Simulation summary

HSE06 ΔSCF on r2SCAN+rVV10 geometries predicts that a surface Hf atom (bonded to 6 O, and to N of the adsorbate; 0.9 Å below the adsorbate-free surface's top heavy atom) beside the adsorbed product of the step O-H* + Ta(NtBu)(NEt2)3 → O-Ta(NtBu)(NEt2)2* + HNEt2 on hydroxylated monoclinic HfO2(001), with 7.6 bridging OH per nm² (coverage 0.95 per nm²) (remark: its lab check passed, but had no case like this; the product may have lower forms; less sure for a transition metal in a compound) has a core-level Hf 4f7/2 binding-energy shift (relative to the substrate's own line) of -0.04 eV.